Calculated properties

When a freestanding (101)-oriented Hf₀.₅Zr₀.₅O₂ thin film 8 cation layers thick, cut from the ferroelectric orthorhombic Pca2_1 phase (polar c axis, layer-by-layer Hf/Zr ordering, 1 adsorbed NH₃ per face per 37 Å² surface unit cell) is calculated with r2SCAN+rVV10 (remark: not checked against measurements; it may have no barrier to the lower form; only metastable), the ⟨d_bond⟩ in cation layer 1 from the P+ face is 2.098 Å, the ⟨d_bond⟩ in cation layer 2 from the P+ face is 2.121 Å, the ⟨d_bond⟩ in cation layer 3 from the P+ face is 2.132 Å, the ⟨d_bond⟩ in cation layer 4 from the P+ face is 2.126 Å, the ⟨d_bond⟩ in cation layer 5 from the P+ face is 2.124 Å and the ⟨d_bond⟩ in cation layer 6 from the P+ face is 2.131 Å.
When the metal atom (of those within 4 Å) whose 1s level changes most at interstitial H (charge +1) in amorphous In-Zn-O with In:Zn = 1:2 is calculated with LAK on r2SCAN geometries (remark: such values missed their lab check, which had only other elements; a learned potential made the glass; some sites include a lasting rearrangement of the glass), the average magnitude of C_Q = e²qQ/h for ¹¹⁵In over 6 sites where the species is In is 204 MHz, the ¹¹⁵In C_Q magnitude (min. of 6 In sites) is 119 MHz, the magnitude of the ¹¹⁵In NQCC C_Q, highest of 6 In-occupied sites is 285 MHz and the ¹¹⁵In C_Q magnitude std. dev. (1σ, 6 In sites) is 69 MHz.
When randomly distributed substitutional Ni on Al sites in Ni₃Al in Pm-3m, No. 221 (2.9 per 100 lattice sites, i.e. 12% of the Al sublattice, ferromagnetic initialization, static lattice, directionally averaged) is calculated with PBEsol + Kubo-Greenwood (remark: the extrapolation to zero broadening is over 20% unsure; spin-orbit coupling, which is left out, would probably raise it; functionals differ widely on it; any ferromagnetism of this host is weak, and may not be real), the spin-up residual resistivity (spin parallel to the initial moments) is 66 μΩ cm and the spin-down residual resistivity (spin antiparallel to the initial moments) is 83 μΩ cm.
We ran DD-PBE0 on HSE06 geometries on vanadium substituting for titanium in anatase TiO₂ in I4₁/amd, No. 141 (charge 0, spin 1/2, about Cs symmetry, nucleus: O with 2 Ti at 1.91 to 1.96 Å and 1 V at 2.00 Å, 2.0 Å from the atom with the most spin) and found that its ¹⁷O hyperfine coupling (Axx + Ayy + Azz)/3 is 3.08 MHz, its electron–nuclear dipolar coupling constant T for ¹⁷O (A∥ = A_iso + 2T) is -0.94 MHz, its e²qQ/h for ¹⁷O is -1.85 MHz and its atomic spin population (Voronoi partitioning) is -0.001 electrons.
When strontium substituting for magnesium in ordered Mg₀.₂₅Zn₀.₇₅Se in P-43m, No. 215 (atomically ordered alloy) is calculated with r2SCAN, the closest strontium–selenium distance, charge state +1 is 2.88 Å, the off-center displacement of Sr (charge state +1) is 0.32 Å, the closest strontium–selenium distance, charge state 0 is 2.88 Å and the off-center displacement of Sr (charge state 0) is 0.04 Å.
We ran harmonic transition-state theory on RPBE//rev-vdW-DF2 on CHCHCCHCHCO* dissociation into CHCHCCHCH* and CO* on Rh(100) and found that its decadic logarithm of the forward rate coefficient in s⁻¹ at 200 °C is 10.9, its decadic logarithm of the forward rate coefficient in s⁻¹ at 300 °C is 11.4, its decadic logarithm of the forward rate coefficient in s⁻¹ at 400 °C is 11.8 and its lg(k_rev/s⁻¹) at 300 °C, site-normalised, unit coverages is 2.5.
We ran DD-r2SCAN on platinum substituting for zirconium in monoclinic ZrO₂ (net magnetization 1 μB (q = -3), 0 μB (q = -4), metastable geometry for q = -4) (remark: one charge is never the lowest (negative U); it has rearranged away from the named sites; a lower electronic state was found; the host also self-traps holes; such values missed their lab check) and found that its 0 K emission peak width (FWHM) for capture of a VBM hole by the -4 charge state is 0.48 eV.
We ran r2SCAN-D4//ωB97X-D3(BJ) on the reactant-side complex in the gas-phase protolytic ligand exchange MoBr₄ + CH₃CH(CH₃)OH → Mo(CH₃CH(CH₃)O)Br₃ + HBr (triplet electronic state) (remark: not checked against measurements) and found that its enthalpy relative to the separated reactants at 298 K is -68.7 kJ mol⁻¹.
We ran r2SCAN on a magnesium–germanium defect pair (Mg_Al–Ge_Al) in 2H-AlN (charge state 0) (remark: such values missed their lab check) and found that its initial-state N 1s core-level shift ΔEB with respect to the perfect crystal for the atom at 1.1 Å from the defect centre is 0.31 eV, its initial-state N 1s core-level shift ΔEB with respect to the perfect crystal for the atom at 2.4 Å from the defect centre is 0.95 eV, its initial-state N 1s core-level binding-energy shift relative to the perfect crystal (single atom 2.5 Å from the defect center, lower value of the 2 inequivalent sites at that distance) is -0.74 eV, its initial-state ΔEB(N 1s) w.r.t. perfect crystal (one atom at r = 2.5 Å from defect center, higher-valued of 2 site types at this r) is 0.92 eV, its initial-state N 1s core-level shift ΔEB with respect to the perfect crystal for the atom at 2.6 Å from the defect centre is -0.62 eV and its initial-state N 1s core-level shift ΔEB with respect to the perfect crystal for the atom at 3.3 Å from the defect centre is 0.89 eV.
We ran transition-state theory with Eckart tunneling on ωB97M-V//ωB97X-D3(BJ) on the gas-phase ligand-exchange reaction TaH₂Cl₃ + SiH₄ → TaH₃Cl₂ + SiH₃Cl (remark: not checked against measurements) and found that its log₁₀ of the rate coefficient in cm³ molecule⁻¹ s⁻¹ at 100 °C in the high-pressure limit is -24.5, its log₁₀ of the rate coefficient in cm³ molecule⁻¹ s⁻¹ at 200 °C in the high-pressure limit is -22.1, its log₁₀ of the rate coefficient in cm³ molecule⁻¹ s⁻¹ at 300 °C in the high-pressure limit is -20.6 and its log₁₀ of the rate coefficient in cm³ molecule⁻¹ s⁻¹ at 400 °C in the high-pressure limit is -19.4.
When an O atom (bonded to 2 In and 1 Ga at 1.82 to 2.12 Å) in a-In–Ga–Zn–O with cation ratio In:Ga:Zn = 3:1:1 (defect-free quenched configuration #7) is calculated with LAK on r2SCAN geometries (remark: such values missed their lab check; a learned potential made the glass), the ¹⁷O quadrupole coupling constant (C_Q) is 5.05 MHz.
We ran HSE06 on a beryllium–lithium defect pair (Beᵢ–Li_Ga) in wurtzite GaN (minimum-energy configuration at every charge state) (remark: not checked against measurements) and found that its lowest principal elastic dipole moment at charge +1 and EF = Ev (positive sign: defect expands the lattice) is -1.1 eV, its elastic dipole P_mid (intermediate eigenvalue, positive for outward expansion of the crystal), charge +1, EF = VBM is 1.0 eV and its elastic dipole tensor, max. principal value (q = +1, EF at VBM, > 0 for expansion) is 9.0 eV.